{"compound": "SnSSe on SnSe₂ with the Se plane at the interface (Se-Sn-S upward), sliding from AbC AbC to AbC BcA stacking", "system": "sites labeled bottom to top, uppercase for anions and lowercase for cations, strained to the same lattice parameter", "method": "rev-vdW-DF2", "remark": "not checked against measurements; sensitive to the choice of valence shells", "layer–layer binding energy E_b in the AbC AbC stacking [meV/Å^2]": 18.46, "energy barrier for sliding out of AbC AbC stacking [meV per unit cell]": 35.10, "sliding barrier per unit area out of AbC AbC stacking [meV/Å^2]": 2.811, "E_b for sliding from AbC BcA stacking [meV per unit cell]": 6.01, "peak interlayer shear stress out of AbC AbC stacking [MPa]": 509}
{"compound": "amorphous oxide with a metal composition of In:Ga:Zn = 3:2:1", "system": "O atom (bonded to 1 In and 2 Ga at 1.87 to 2.10 Å), non-defective cell, melt-quench realization 8", "method": "r²SCAN", "remark": "such values missed their lab check; a learned potential made the glass", "NQCC C_Q for ¹⁷O [MHz]": 6.14, "η (EFG)": 0.12}
{"compound": "amorphous oxide of Ga and Zn in the atomic ratio 1:2", "system": "O atom (bonded to 1 Ga and 3 Zn; 3.76 Å from the defect) at interstitial H (charge -1; as a hydroxyl; nearest metals Zn at 2.2 Å, Zn at 2.4 Å, Zn at 2.4 Å, Zn at 2.5 Å and Zn at 2.6 Å)", "method": "r²SCAN", "remark": "not checked against measurements; a learned potential made the glass; metals trap two of the electrons, and in HSE06 such forms are almost never as stable as charge +1; includes a lasting rearrangement of the glass; without the cell's charged background, about 0.2 eV higher per unit of positive charge; with the core hole its sign may differ", "initial-state chemical shift of the O 1s binding energy from its mean in the defect-free film [eV]": 0.03, "initial-state contribution to the O 1s binding energy shift, referenced to the same atom with no defect present [eV]": -0.28}
{"compound": "freestanding (100)-oriented film of rocksalt MgO (Fm-3m, 7 cation layers thick)", "system": "3×3 cell, bare, 1 Zn_Mg per 79 Å² cell, dopants in the second cation layer", "method": "r2SCAN+rVV10", "remark": "not checked against measurements", "mean bond-vector displacement upon doping in cation plane 7 from the face nearest the dopants [Å]": 0.00}
{"compound": "Mg grain-boundary diffusion in fcc Rh along the Σ5 (210)[001] symmetric tilt boundary", "method": "PBEsol", "remark": "the same calculation in r2SCAN missed its lab check", "segregation energy from the energetically most favorable site in bulk rhodium (negative if exothermic) [eV]": -0.53}
{"compound": "oxygen interstitial close to the amorphous HfO₂/amorphous InGa₃Zn₂O₈ interface", "system": "0.1 Å into amorphous HfO₂ from interface 2, bonded to 1 In + 2 O at charge +2 and to 2 Ga + 1 In + 1 Zn at charge -2", "method": "TASK", "remark": "one site in one model; the defect moves or rebonds away from this site; the same calculation in HSE06 missed its lab check", "effective correlation energy U for defect charge q = -1 [eV]": -1.19}
{"compound": "amorphous oxide of In and Zn in the atomic ratio 1:2", "system": "O atom (bonded to 1 In and 3 Zn; 3.10 Å from the defect) at an O vacancy (charge 0; the missing O was bonded to 1 In and 3 Zn; nearest metals Zn at 1.7 Å, Zn at 1.8 Å, In at 2.2 Å, Zn at 2.7 Å and In at 3.0 Å)", "method": "r²SCAN", "remark": "not checked against measurements; a learned potential made the glass; it may ionize in a larger cell; includes a lasting rearrangement of the glass; with the core hole its sign may differ", "initial-state chemical shift of the O 1s binding energy from its mean in the defect-free film [eV]": 0.25, "initial-state contribution to the O 1s binding energy shift, referenced to the same atom with no defect present [eV]": -0.14}
{"compound": "hexagonal Ru", "space_group": "P6₃/mmc", "system": "F-H complex (off-center substitutional F at the Ru site, interstitial H), 96-site supercell, F–H distance 2.23 Å, no shared host neighbors, F coordinated by 3 Ru and H by 5 Ru", "method": "r²SCAN", "nearest H–Ru separation [Å]": 1.92}
{"compound": "perovskite-phase CaTiO₃ with 1 magnesium and 2 niobium co-substituted for titanium in every 8 formula units", "system": "most stable configuration found, fully relaxed, P1 symmetry, pseudocubic a ≤ b ≤ c, clamped single-domain values at 0 K", "method": "LDA", "remark": "the same calculation in r2SCAN+rVV10 missed its lab check; the cell is polar, so this may be a frozen ferroelectric's response; r2SCAN+rVV10 overestimates undoped CaTiO3's permittivity", "min. principal dielectric constant (static)": 71.5, "intermediate principal static dielectric constant": 134, "highest principal value of the static permittivity tensor": 183}
{"compound": "Ge(111):H with one H bonded to each outermost Ge", "system": "reaction Ge-H* + SiH3(NiPr2) → Ge-SiH3* + HNiPr2 (ligand exchange on a hydrogen-ended surface), 1.25 nm² surface cell", "method": "ωB97M-V//r2SCAN+rVV10", "remark": "not checked against measurements; a lower path may exist", "forward reaction barrier from the adsorbed state [eV]": 0.86, "energy of the transition state above the separated reactants [eV]": 0.31, "E_a,rev (from adsorbed products) [eV]": 0.62, "ΔE‡_overall, largest rise from any state to a subsequent one, desorption step included [eV]": 0.86}
{"compound": "amorphous oxide with a metal composition of In:Ga:Zn = 10:1:1", "system": "In atom (bonded to 5 O; 3.11 Å from the defect) at an O vacancy with one H 2.1 Å away (charge -1; as H on metal; the missing O was bonded to 3 In and 1 Zn; the metals nearest to the vacant site are In at 1.6 Å, In at 1.8 Å, Zn at 2.4 Å, In at 2.8 Å and In at 3.5 Å)", "method": "HSE06 on r2SCAN geometries", "remark": "such values missed their lab check, which had only other elements; a learned potential made the glass; it may ionize in a larger cell; metals trap two of the electrons, and in HSE06 such forms are almost never as stable as charge +1", "¹¹⁵In NQCC (C_Q) [MHz]": 327}
{"compound": "amorphous In-Zn oxide (In:Zn = 1:3)", "system": "O atom (neighbours Zn at 2.01 Å (which has 4 O), Zn at 2.05 Å (4 O), Zn at 2.06 Å (4 O), In at 2.18 Å (5 O)), defect-free, quenched sample 5, 1 eV broadening, energy scale calibrated to ZnO's measured peak", "method": "r2SCAN with a full core hole", "remark": "such values missed their lab check; a learned potential made the glass", "oxygen K-edge XAS onset (0.25 Mb cross-section threshold) [eV]": 531.63, "O K-edge XAS centroid (528–548 eV) [eV]": 538.48, "O K-edge XANES peak energy (peak 1 of 3) [eV]": 533.8, "absorption peak position E_peak at the O K edge (peak 2 of 3) [eV]": 538.9, "O K-edge absorption peak energy (3rd of 3 peaks) [eV]": 544.0}
{"compound": "hexagonal Pd₂Si", "space_group": "P6̄2m", "system": "unsupported nanowire of diameter 0.96 nm with its axis along [21̄1̄0], made, wire stoichiometry Pd₂₂Si₁₁, 33 atoms in the 1D unit cell, temperature 300 K, axial current flow", "method": "PBEsol on rescaled r2SCAN geometries", "remark": "not checked against measurements; partly reconstructed from the ideal cut; very sensitive to the Fermi level", "ballistic conductance [G₀]": 3.36, "G_ballistic/A [×10¹⁵ S/m²]": 0.366, "ballistic G/A as a fraction of the bulk value": 1.04, "σ/σ_bulk (same constant τ)": 0.398}
{"compound": "hydroxylated (101) face of α-cristobalite SiO₂ with 4.9 OH nm⁻² present as single silanols", "system": "band of the umbrella of CH3 bonded to Si (2 modes per cell) at the reacting site after the step O-H* + SiMe3(OMe) → O-SiMe2(OMe)* + CH4, cell area 1.6 nm²", "method": "PBEsol", "remark": "not checked against measurements; the product may have lower forms; rough, from few k-points", "IR intensity per cell summed over both in-plane directions [km/mol]": 68}
{"compound": "fluorinated h-La₂O₃(0001) with F, rearranged, in which 3.3 O/nm² have each become 2 F", "system": "1.20 nm² surface cell", "method": "r2SCAN+rVV10", "remark": "a rebuilt layer, which a real surface needn't reach; from a provisional projection; the slab may be too thin", "⟨ICOHP⟩ of F–La bonds for an added F atom bound to 4 La with at least one of them over 0.6 Å higher than itself [eV]": -2.18, "mean F–La bond index ICOBI for added F located more than 0.6 Å below the topmost of its 4 bonded La": 0.23}
{"compound": "h-BN", "space_group": "P63/mmc", "system": "C on N's site next to Mg on B's site, at the measured lattice, charge +1, spin 1/2, about Cs symmetry, nucleus: N with 2 B at 1.44 Å and 1 Mg at 2.01 Å, with the most spin, mean of 2 alike", "method": "r2SCAN on HSE06 geometries", "remark": "in a test radical the isotropic part was over 25% off the all-electron value", "¹⁴N Fermi contact hyperfine constant [MHz]": 59.3, "¹⁴N dipolar HFCC A_dip (A∥ = A_iso + 2A_dip) [MHz]": 23.8}